Formula & Space group & Theory & Remark & Formation energy [eV/atom] \\
\hline
TiW2MoS8 & No. 25 & PBE & doubtful: it includes the strain energy of another functional's geometry & -0.9 \\
Ca2ZrSnO6 & No. 25 & PBEsol & - & -2.8 \\